1. InP [R-3m, rhombohedral]: RPBE+D3 ΔE<sub>f</sub> -0.20 eV atom⁻¹ [measured: InP (F-43m): formation enthalpy = -88.7 kJ/mol (298 K)]
2. GeSn<sub>2</sub>Zr<sub>3</sub> [Cm, monoclinic]: RPBE (remark: doubtful: it includes the strain energy of another functional's geometry) ΔE<sub>f</sub> -0.42 eV atom⁻¹
3. Ca<sub>4</sub>OPSb [Amm2, orthorhombic], Amm2 order with 67% unlike pairs: DFT-PBEsol ΔE<sub>f</sub> -1.69 eV atom⁻¹
4. Co3Pd [Imm2], spins ferromagnetic: DFT-PBE (remark: doubtful: it includes the strain energy of another functional's geometry) ΔE<sub>f</sub> 0.10 eV atom⁻¹
5. Al<sub>2</sub>RhRu [Pm, monoclinic]: SCAN (remark: doubtful: it includes the strain energy of another functional's geometry) ΔE<sub>f</sub> -1.14 eV atom⁻¹
6. As<sub>2</sub>Be<sub>3</sub>InP [P-6m2, hexagonal]: DFT (r2SCAN) ΔE<sub>f</sub> -0.08 eV atom⁻¹
7. Ba2CuFe2P4 [Ibam]: DFT-PBE ΔE<sub>f</sub> -0.70 eV atom⁻¹
8. CHfN<sub>2</sub>Ti<sub>2</sub> [I4/mmm, tetragonal]: DFT-PBE (remark: doubtful: it includes the strain energy of another functional's geometry) ΔE<sub>f</sub> -1.57 eV atom⁻¹
9. Co<sub>5</sub>Cu<sub>3</sub> [Fmm2, orthorhombic]: SevenNet-0 (machine-learned potential) ΔE<sub>f</sub> 0.13 eV atom⁻¹
10. Ba2ZrPbO6 [P4/mmm]: RPBE (remark: doubtful: it includes the strain energy of another functional's geometry) ΔE<sub>f</sub> -2.29 eV atom⁻¹
11. Ba2Mn2As2O [P63/mmc]: DFT-PBEsol (remark: not the ground state) ΔE<sub>f</sub> -1.01 eV atom⁻¹
12. MoB4 [Immm]: revTPSS (remark: doubtful: it includes the strain energy of another functional's geometry) ΔE<sub>f</sub> -0.19 eV atom⁻¹